{"formula": "akimotoite (MgSiO3)", "sg": "R-3, #148", "xc": "LDA", "length of lattice vector a [Å]": 4.705, "unit-cell parameter c [Å]": 13.44, "density [g/cc]": 3.883, "mean NN distance [Å]": 1.801, "shortest interatomic contact [Å]": 1.757, "measured": "a = 4.728, c = 13.559 Å (ilmenite type), density 3.81 g/cm³ (ilmenite type, from unit cell)"}
{"formula": "GeSi2", "sg": "C2/m", "case": "neutral Si vacancy (next to 2 Ge and 2 Si), under -3% of biaxial strain in the (001) plane ({311} on the underlying cubic axes), 36-atom cell, Ge-rich", "xc": "PET-MAD-S 1.6 (machine-learned potential)", "energy of formation [eV]": 2.85}